Simulation summary

With DFT-r2SCAN, we obtain for SrHfO$_{3}$ (P4/mbm) an electronic permittivity of 4.08, an ionic permittivity of 55.4, a refractive index of 2.02, a birefringence of 0.014, a reflectance below the gap of 0.114 and an electronic polarisability of 8.30 Å³ per formula unit.
Calculations on ordered ZnTe$_{0.75}$Se$_{0.25}$ (P$\bar{4}$3m) with r2SCAN+rVV10 yield a rms displacement along one axis at 0 K (Zn) of 0.049 Å, a rms displacement along one axis at 0 K (Te) of 0.039 Å and a rms displacement along one axis at 0 K (Se) of 0.043 Å.
Calculations on BaCu$_{2}$SnSeS$_{3}$ (P1) with r2SCAN and r2SCAN+rVV10 yield a largest Pockels coefficient of 9.48 pm/V, a largest n3r of 155 pm/V and a largest n3r over the permittivity along the field of 15.7 pm/V.
Calculations on Ca$_{3}$ZnCoO$_{6}$ (C2/c) with r2SCAN+U yield a volume of 11 Å³ per atom.